DFT results

Compound & Theory & μ$_{tot}$ [D] \\
\hline
gaseous TaF2I3 & ωB97X-D3(BJ) & 0.02 \\